Computed values

an adlayer of atomic Hf on Hf/N-terminated HfN(100), 1.03 nm² cell; rev-vdW-DF2 (remark: lies above a mixture of thinner and denser layers in rev-vdW-DF2; the program warned about an electronic state); work function (6.8 per nm²): 3.59 eV; mean Bader charge per adsorbate (6.8 per nm²): 0.25 e; work function (7.8 per nm²): 3.75 eV; mean Bader charge per adsorbate (7.8 per nm²): 0.24 e; work function (8.8 per nm²): 3.90 eV; mean Bader charge per adsorbate (8.8 per nm²): 0.24 e
NH-covered Ru(101̄1), slab cell with a surface area of 0.93 nm²; rev-vdW-DF2; work function (13.0 per nm²): 2.88 eV; mean Bader charge per adsorbate (13.0 per nm²): -0.63 e; work function (15.1 per nm²): 3.47 eV; mean Bader charge per adsorbate (15.1 per nm²): -0.54 e
Cl adsorbed on clean Mo(100), coverage 7.6 nm⁻², 0.79 nm² slab cell; rev-vdW-DF2//r2SCAN+rVV10 (remark: r2SCAN+rVV10 missed its lab check on level shifts; r2SCAN+rVV10's magnetism here may be an artefact); work function: 5.34 eV; change in work function from the unmodified surface: 0.99 eV
Nb (niobium) (space group Im3̄m, No. 229), isolated 0.47 nm thick (110) slab, 2 ML thick; RPBE on rescaled r2SCAN geometries (remark: this method missed its lab check on elements' work functions); work function: 4.29 eV
PtSi (platinum silicide) (space group Pnma, No. 62), unsupported nanowire of diameter 0.46 nm with its axis along [010], made, 4 atoms/cell, cell formula Pt₂Si₂; DFT (r2SCAN) (remark: this method missed its lab check on elements' work functions; the relaxation wasn't fully converged; magnetic here, unlike the bulk, perhaps spuriously); work function: 4.42 eV
C-covered CoAl(110) surface with Al/Co termination (atomic C adlayer), slab cell with a surface area of 0.91 nm²; rev-vdW-DF2 (remark: the program warned about an electronic state); work function (8.8 per nm²): 5.51 eV; mean Bader charge per adsorbate (8.8 per nm²): -1.20 e
NiAl (space group Pm-3m), free-standing 1.21 nm thick (110) film, 6 atomic layers, with 8.6 O atoms/nm² adsorbed in an ordered layer on the top face; DFT (r2SCAN) (remark: this method missed its lab check on elements' work functions); work function (mean of the top and bottom faces): 5.24 eV
pseudomorphic Ni on fcc Co(110), 3 monolayers; r2SCAN+rVV10; work function: 4.29 eV; shortest distance from the first layer to substrate Co: 2.46 Å; Bader charge per atom of the first layer: -0.08 e; magnitude of the top layer's Hirshfeld spin moment per atom: 0.88 μB; top layer's d-band centre relative to the Fermi level: -1.73 eV
an adlayer of Me-amd on Ni-terminated δ-Ni2Si(100) (axes b < a < c), 1.57 nm² cell, Me-amd: N,N'-dimethylacetamidinate; rev-vdW-DF2; work function (2.5 per nm²): 2.94 eV; mean Bader charge per adsorbate (2.5 per nm²): -0.64 e; work function (3.2 per nm²): 2.70 eV; mean Bader charge per adsorbate (3.2 per nm²): -0.66 e; work function (3.8 per nm²): 2.43 eV; mean Bader charge per adsorbate (3.8 per nm²): -0.72 e
Si adlayer on the Cu(111) surface, slab cell with a surface area of 0.9 nm²; rev-vdW-DF2; work function (1.1 per nm²): 5.01 eV; mean Bader charge per adsorbate (1.1 per nm²): 0.30 e; work function (13.3 per nm²): 4.63 eV; mean Bader charge per adsorbate (13.3 per nm²): 0.06 e; work function (14.4 per nm²): 4.55 eV; mean Bader charge per adsorbate (14.4 per nm²): 0.05 e
RhAl (rhodium aluminide) (space group Pm3̄m, No. 221), unsupported nanowire of diameter 0.48 nm with its axis along [100], made, 4 atoms/cell, cell formula Al₂Rh₂; DFT (r2SCAN) (remark: this method missed its lab check on elements' work functions; magnetic here, unlike the bulk, perhaps spuriously); work function: 3.99 eV
MoSi₂ (molybdenum disilicide) (space group I4/mmm, No. 139), isolated 1.78 nm thick (101) slab, atomic layers: 18, termination: Si on Mo (both surfaces), as-cut outer layer spacing: 0.99 Å; DFT (r2SCAN) (remark: this method missed its lab check on elements' work functions); work function: 5.07 eV
initially bare Au(100), after adsorbing 17.8 Br per nm², 1.34 nm² cell; r2SCAN+rVV10 (remark: a rebuilt layer, which a real surface needn't reach; this method missed its lab check on level shifts); work function: 6.38 eV; change in work function from the unmodified surface: 1.26 eV
Zn grown pseudomorphically on Al(111), 2-layer film; r2SCAN+rVV10; work function: 4.46 eV; shortest distance from the first layer to substrate Al: 2.75 Å; magnitude of the top layer's Hirshfeld spin moment per atom: 0.00 μB
Al (aluminum) (space group Fm3̄m, No. 225), unsupported nanowire of diameter 0.55 nm with its axis along [100], made, 6 atoms/cell; RPBE on rescaled r2SCAN geometries (remark: this method missed its lab check on elements' work functions; partly reconstructed from the ideal cut); work function: 3.71 eV
adlayer of atomic Ru on Ru/Si-terminated CsCl-type RuSi(110), slab cell with a surface area of 0.97 nm²; rev-vdW-DF2 (remark: the program warned about an electronic state); work function (16.5 per nm²): 5.37 eV; mean Bader charge per adsorbate (16.5 per nm²): -0.17 e